DFT results

Within r2SCAN, Cs2W6Br3Cl11 (P31c, #159) is found to have a mean atomic volume of 29.7 Å³/atom.
Ca4GeSe5 (I4, #79) was studied in r²SCAN+rVV10, where its mean atomic volume equals 25.4 Å³/atom.
Within r²SCAN+rVV10, from the Fermi surface, TaZn2 intermetallic (Fd-3m, #227) is found to have a mean plasma energy ħω_p of 4.17 eV.
Within a thermal average over PBEsol's bands (fitted to HSE06's), Cd2ZnSe2S (Cmc21, #36) is found to have a HSE06 conductivity effective mass of electrons of 0.151 mₑ.
Within r2SCAN, a (210)-oriented surface of nickel gallium boride (Ni3GaB) (Pm-3m, #221) (treated as non-magnetic) (remark: perhaps lowered by a distortion) is found to have an E_surf of 1.59 J/m2.
rubidium aluminum tin telluride (Rb2Al4SnTe8) (C2, #5) was studied in HSE06, where its calculated min. direct gap equals 2.34 eV and its bandgap calculated with spin–orbit coupling (SOC) equals 1.94 eV.
BaAu2Ga2 intermetallic (I4/mmm, #139) was studied in r²SCAN+rVV10, where its E_form equals -0.60 eV per atom.
Within r2SCAN, LaIr4Ge3P9 (R3, #146) is found to have a mean atomic volume of 16.4 Å³/atom.